{"formula": "La2ScAlO6", "sg": "P21/c", "xc": "DFT-HSE06", "formation enthalpy [eV/atom]": -3.5}
{"formula": "β-MnS", "sg": "F-43m", "xc": "HSEsol", "formation enthalpy [eV/atom]": -1.2, "experimental value": "formation enthalpy = -47.6 kcal/mol, or -1.03 eV/atom (β, sphalerite, 298 K)"}
{"formula": "RbAsP2O7", "sg": "C2", "xc": "DFT-r2SCAN", "formation enthalpy [eV/atom]": -2.1}
{"formula": "Cd(ClO4)2", "sg": "P-3m1", "xc": "optB86b-vdW", "formation enthalpy [eV/atom]": -0.1}
{"formula": "Zr4InB7", "sg": "P-3m1", "xc": "DFT-PBEsol", "formation enthalpy [eV/atom]": -1.0}
{"formula": "MnAlAsO6", "sg": "P312", "xc": "r2SCAN+U", "formation enthalpy [eV/atom]": -2.1}
{"formula": "Ga2Ti8GeO21", "sg": "Imm2", "xc": "B3LYP", "formation enthalpy [eV/atom]": -2.9}
{"formula": "layered perovskite BaLa2In2O7", "xc": "DFT-r2SCAN", "formation enthalpy [eV/atom]": -2.8}
{"formula": "BaGa3AlThN6", "sg": "P1", "xc": "DFT-r2SCAN", "formation enthalpy [eV/atom]": -1.0}
{"formula": "TaVN", "sg": "P4/nmm", "xc": "DFT-r2SCAN", "formation enthalpy [eV/atom]": -1.0}
{"formula": "ordered Ga2Ge0.5Si0.5Te", "sg": "I-42m", "xc": "r2SCAN+rVV10", "formation enthalpy [eV/atom]": -0.2}
{"formula": "CuMoO2", "sg": "R-3m", "xc": "DFT-r2SCAN", "formation enthalpy [eV/atom]": -1.3}